Calculated properties

r2SCAN+rVV10 run on O vacancy defect near the interface of an amorphous Al2O3 film with a β-Ga2O3(-201) substrate, 3.3 Å into the β-Ga2O3 from interface 1, total charge 0, reaction: the O vacancy + H2 → 2 H on its cations (remark: one path at one site in one model; not checked against measurements) finished: final-state energy on the reaction path, measured from the unreacted neutral site and isolated H2 = 0.51 eV
HISS run on O vacancy near the amorphous HfO2/amorphous InGa3Zn2O8 interface, 0.7 Å into the amorphous InGa3Zn2O8 from interface 2, total charge 0, reaction: the O vacancy + H2 → 2 H on its cations (remark: one path at one site in one model; may include a change elsewhere in the stack; not checked against measurements) finished: final-state energy on the reaction path, measured from the unreacted neutral site and isolated H2 = -0.88 eV
r2SCAN+rVV10 run on O vacancy near the amorphous Al2O3/amorphous InGaZn4O7 interface, 5.2 Å into the amorphous Al2O3 from interface 1, total charge 0, reaction: the O vacancy + H2 → 2 H on its cations (remark: one path at one site in one model; may include a change elsewhere in the stack; not checked against measurements) finished: final-state energy on the reaction path, measured from the unreacted neutral site and isolated H2 = -1.07 eV
DFT-HSE06 run on O vacancy near the amorphous HfO2/amorphous InGaZnO4 interface, 0.1 Å into the amorphous InGaZnO4 from interface 2, total charge 0, reaction: the O vacancy + H2 → 2 H on its cations (remark: one path at one site in one model; not checked against measurements) finished: final-state energy on the reaction path, measured from the unreacted neutral site and isolated H2 = 0.47 eV
r2SCAN+rVV10 run on a regular Al-O bond near the interface of amorphous Al2O3 on amorphous In3GaZn2O8, 2.8 Å into the amorphous Al2O3 from interface 2, total charge 0, reaction: Al-O + H2 → Al-H + H-O (remark: one path at one site in one model; the products have a lower arrangement; not checked against measurements) finished: final-state energy on the reaction path, measured from the unreacted neutral site and isolated H2 = 1.83 eV
RPBE run on intact Si–O bond near the amorphous HfO2/amorphous SiO2 interface, 1.3 Å into the amorphous SiO2 from interface 1, total charge 0, reaction: Si-O + H2 → Si-H + H-O (remark: one path at one site in one model; the products have a lower arrangement; not checked against measurements) finished: final-state energy on the reaction path, measured from the unreacted neutral site and isolated H2 = 3.15 eV